First-principles data

Within DFT-r2SCAN, Ti4TaAl5 [P4/mmm] is found to have a resistivity × MFP, worst axis of 16.2 ×10⁻¹⁶ Ω m².
W2Rh4Pt3 [C2/m] was studied in DFT-r2SCAN, where its resistivity × MFP, worst axis equals 17.4 ×10⁻¹⁶ Ω m².
Within DFT-r2SCAN, Li₃Sn₂ [No. 11] is found to have a resistivity × MFP, worst axis of 100 ×10⁻¹⁶ Ω m².
Within DFT-r2SCAN, MgHf2Rh4Zn [R-3m] is found to have a resistivity × MFP, worst axis of 35.1 ×10⁻¹⁶ Ω m².
Within DFT-r2SCAN, Mg₇Zn₂Al₂ [No. 12] is found to have a resistivity × MFP, worst axis of 15.0 ×10⁻¹⁶ Ω m².
TiRh₂Pd [No. 123] was studied in DFT-r2SCAN, where its resistivity × MFP, worst axis equals 9.20 ×10⁻¹⁶ Ω m².
Within DFT-r2SCAN, La4CNF2 [P2/m] is found to have a resistivity × MFP, worst axis of 29.5 ×10⁻¹⁶ Ω m².
Within DFT-r2SCAN, La₂NiSiN [No. 11] is found to have a resistivity × MFP, worst axis of 87.8 ×10⁻¹⁶ Ω m².
Within DFT-r2SCAN, Ba8NiAu2Zn [P2/m] is found to have a resistivity × MFP, worst axis of 46.4 ×10⁻¹⁶ Ω m² and a spin polarization of the current of -3 %.
Within DFT-r2SCAN, SrPt₃ZnB [No. 191] is found to have a resistivity × MFP, worst axis of 22.2 ×10⁻¹⁶ Ω m².
Within DFT-r2SCAN, ScZrAs₂ [No. 123] is found to have a resistivity × MFP, worst axis of 15.9 ×10⁻¹⁶ Ω m².
Within DFT-r2SCAN, Mg₂Pd₉As [No. 123] is found to have a resistivity × MFP, worst axis of 13.1 ×10⁻¹⁶ Ω m².
Zr6InSn [P-6m2] was studied in DFT-r2SCAN, where its resistivity × MFP, worst axis equals 44.7 ×10⁻¹⁶ Ω m².
Within DFT-r2SCAN, BaNiPu₂N₄ [No. 63] is found to have a resistivity × MFP, worst axis of 337 ×10⁻¹⁶ Ω m² and a spin polarization of the current of 100 %.
Sc₆Fe₂Ga [No. 71] was studied in DFT-r2SCAN, where its resistivity × MFP, worst axis equals 60.3 ×10⁻¹⁶ Ω m² and its spin polarization of the current equals 10 %.
Within DFT-r2SCAN, TiNi₉In₂ [No. 123] is found to have a resistivity × MFP, worst axis of 19.1 ×10⁻¹⁶ Ω m² and a spin polarization of the current of 7 %.